Computed values

We ran optB88-vdW//rev-vdW-DF2 on the reaction Ru(cymene)(chd)* → Ru(chd)* + cymene* on Ru(0001) precovered with 5.7 NH per nm² (1.59 nm² cell, chd: 1,3-cyclohexadiene, cymene: p-cymene) (remark: the same calculation in rev-vdW-DF2 missed its lab check on clean surfaces' barriers; the path may rise further; only an estimate, as no saddle converged) and found that its activation barrier from the adsorbed reactant is 1.01 eV.
When HCOOH(a) → CHOH(a) + O(a) on the Ir(211) surface with a preadsorbed fluorine density of 12.8 atoms/nm² (1.09 nm² cell) is calculated with r²SCAN+rVV10//rev-vdW-DF2 (remark: the same calculation in rev-vdW-DF2 missed its lab check on clean surfaces' barriers; the layer rearranges into a higher form than its reference, and a lower one may exist; the barrier may be too low, as DFT didn't follow the whole path), the activation barrier from the adsorbed reactant is 2.28 eV, the reverse activation barrier from the separately adsorbed products is 1.41 eV, the energy of the transition state relative to the gas-phase reactant is 0.92 eV and the energy of the transition state less that on the clean surface, both relative to the gas is 1.59 eV.
When CH3CH* → CH3* + CH* on Al/Ru-terminated RuAl(110) is calculated with RPBE//rev-vdW-DF2, the activation barrier from the adsorbed reactant is 0.95 eV.
When the CF3CCHC(CF3)O* → CF3CCHC(CF2)O* + F* step on the (101) face of Al/Cu-terminated θ-CuAl2 is calculated with r²SCAN+rVV10//rev-vdW-DF2 (remark: the same calculation in rev-vdW-DF2 missed its lab check), the activation barrier from the adsorbed reactant is 0.16 eV.
We ran optB88-vdW//rev-vdW-DF2 on the loss of one H atom from adsorbed HCHO to the Mo(110) surface, leaving HCO* and H*, at a PF3 precoverage of 3.6 per nm² (1.12 nm² cell) (remark: the same calculation in rev-vdW-DF2 missed its lab check on clean surfaces' barriers) and found that its activation barrier from the adsorbed reactant is 0.42 eV, its reverse activation barrier from the separately adsorbed products is 0.79 eV and its energy of the transition state less that on the clean surface, both relative to the gas is -0.09 eV.
When the reaction Al(N(CH3)2)(C2H5)* → Al(N(CH3)2)* + C2H5* on Al-terminated D023-ZrAl3(110) is calculated with optB88-vdW//rev-vdW-DF2 (remark: the same calculation in rev-vdW-DF2 missed its lab check), the activation barrier from the adsorbed reactant is 0.78 eV.
When AlH(CH2CHCH2)_ads → Al(CH2CHCH2)_ads + H_ads on aluminum-terminated Ni2Al3(10-11) is calculated with rev-vdW-DF2 (remark: this method missed its lab check), the activation barrier from the adsorbed reactant is 0.36 eV.
We ran RPBE//rev-vdW-DF2 on Si2H6(ads) → SiH3SiH2(ads) + H(ads) over Cp-precovered (1.9 per nm²) Co/Si-terminated CoSi(100) (1.56 nm² cell) (remark: it may split as it lands) and found that its activation barrier from the adsorbed reactant is 0.23 eV.